DFT results

At the vdW-DF-cx level, Sn2Si3Ge5 in Imm2 shows a volume of 24 Å³ per atom.
At the DFT (PBEsol) level, HfNbTi2O8 in P2 shows a volume of 12 Å³ per atom.